First-principles data

Crystal; Symmetry; Case; Functional; Remark; VBM depth below vacuum [eV]
La2NiO3F2; Cccm; (131) facet, OF-terminated, with F beneath, from the bulk band edges; r2SCAN+U; -; 5.3
RuAsTe; P2_1/c; (010) facet, As-terminated, with Te beneath, from the bulk band edges; hybrid DFT (HSE06); -; 5.6
Au3SnP7; P2_1/m; (001) facet, terminated by 3 Au, with 3 P beneath, from the bulk band edges; DFT (r2SCAN); -; 4.6
Zn2SnSiP4; I-4; (101) facet, Zn-terminated, with P beneath, from the bulk band edges; hybrid DFT (HSE06); -; 5.5
Y3SbO7; Cmcm; (001) facet, terminated by 2 O, with YSb beneath, from the bulk band edges; hybrid DFT (HSE06); -; 6.6
Zn2SiO5; Imm2; (100) facet, terminated by 2 Zn, with 2 O beneath, from the bulk band edges; DFT (r2SCAN); -; 6.9
Ge7Si9; Pm; (100) facet, Ge2Si2-terminated, with Ge2Si2, Ge2Si2 and GeSi3 beneath, from the bulk band edges; DFT (r2SCAN); -; 4.8
orthorhombic NdBO3; -; (100) facet, BO3-terminated, with Nd beneath, from the bulk band edges; DFT (r2SCAN); 4f levels left out; 6.4
α-Sr2P2O7; -; (011) facet, Sr-terminated, with O beneath, from the bulk band edges; hybrid DFT (HSE06); -; 6.2
KNaMoO2F4; P4/nmm; (111) facet, O-terminated, with MoF3 beneath, from the bulk band edges; hybrid DFT (HSE06); -; 8.1
CsSH; I4/m; (211) facet, H-terminated, with Cs2S2, H and H beneath, from the bulk band edges; r2SCAN+rVV10; -; 4.6
huntite-type NdFe3(BO3)4; -; (11-23) facet, terminated by 2 O, with B, a half layer of Fe, O, a half layer of O, Fe, a half layer of B, O, a half layer of O and O beneath, from the bulk band edges; hybrid DFT (HSE06); 4f levels left out; 7.9
Ba3BiN; P63/mmc; (10-10) surface, ending in Bi over Ba, from the bulk band edges; hybrid DFT (HSE06); -; 3.4
Cr2TeO6; P4_2/mnm; (100) facet, terminated by 3 O, with Cr2Te beneath, from the bulk band edges; r2SCAN+U; -; 7.7
Dy3CoGaSe7; P6_3; (10-10) facet, terminated by a half layer of Co, with Se, Se, Se, Dy, Dy, Se, GaSe, Dy, Se, Se, Se, Se, Dy, GaSe, Se, Dy, Dy, Se, Se, Se and 2 Co beneath, from the bulk band edges; hybrid DFT (HSE06); 4f levels left out; 6.0
Ag2CdZn3Ga2S8; P1; (011) facet, AgS-terminated, with CdS beneath, from the bulk band edges; hybrid DFT (HSE06); -; 6.6
Y2(CN2)3; R-3c; (11-20) surface, ending in CN2 (out of CN4) over 2 N (out of CN4) and 2 C, from the bulk band edges; hybrid DFT (HSE06); -; 7.8
Ca3As4; Fdd2; (130) facet, terminated by a half layer of As, with 2 Ca (out of 3 Ca) and 2 As beneath, from the bulk band edges; r2SCAN+rVV10; -; 4.1
Sr3Ga2P4; C2/c; (101) facet, Ga-terminated, with P beneath, from the bulk band edges; hybrid DFT (HSE06); -; 3.9
MgZn3S4; Pm; (001) facet, ZnS-terminated, with ZnS and ZnS beneath, from the bulk band edges; DFT (r2SCAN); -; 6.6
CuAlSeS; Cc; (11-1) facet, S-terminated, with Al beneath, from the bulk band edges; DFT (r2SCAN); -; 5.4
ZnVO3; Cmcm; (010) facet, O-terminated, with ZnV beneath, from the bulk band edges; r2SCAN+U; -; 6.8
Ba2SnS4; P21/c; (10-1) surface, ending in 2 S over S, from the bulk band edges; hybrid DFT (HSE06); -; 6.5
Zn2AlO2N; Cmc2_1; (310) facet, ZnO-terminated, with ZnAlON beneath, from the bulk band edges; hybrid DFT (HSE06); -; 6.9